We ran HSE on Ta3CrAl2C2 [P3m1] and found that its cell volume per atom is 13.4 Å³ per atom.

When C2H2N2S [Pnma] is calculated with rVV10, the cell volume per atom is 13.9 Å³ per atom.

We ran optB88-vdW on C19H14F6N2 [P-1] (at 1 GPa) (remark: doubtful) and found that its harmonic average of the effective mass of holes over crystal directions is 4.364 m₀.

We ran PET-OMat-S (machine-learned potential) on Mn2Fe3Al [P4/mmm] and found that its cell volume per atom is 11.3 Å³ per atom.

When niobium disulphide [P63/mmc] ([11-20] axis strained by -3%, remaining dimensions unchanged) is calculated with OFR2, the DOS within ~0.4 eV of E_F is 0.569 states/eV per atom.

When Ni2W2Si3Ge [P4mm] is calculated with LDA (VWN), the DOS within ~0.2 eV of E_F is 0.750 states/eV per atom.

When MgHg4Zn3Se8 [P3m1] is calculated with GW (G₀W₀@r²SCAN), the computed electronic band gap is 0.69 eV.

When Hg2Be3Se3Te2 [Cm] (uniaxial strain ε = -1% along [010]) is calculated with GGA-PBEsol, the CBM effective mass is 0.11 m₀.

We ran PBEsol+DMFT on MnRhPtNi [Pmmm] and found that its largest screened d-shell local moment in the paramagnetic phase is 3.536 μ_B and its highest instantaneous on-site magnetic moment of the d electrons is 3.720 μ_B.

We ran GGA-PBEsol on NbSn [P213] and found that its formation enthalpy is -0.17 eV per atom.

We ran GGA-PBEsol on Al3As2Sb [P31m] and found that its cell volume per atom is 24.9 Å³ per atom.

When V2GaSi [P63/mmc] is calculated with BEEF-vdW, the DOS within ~0.2 eV of E_F is 0.935 states/eV per atom.